Calculated properties

Formula  Space group  Method  Cd-site bond length averaged over the 8 nearest neighbours [angstrom]
Ba5Cd  #12  r2SCAN meta-GGA  3.649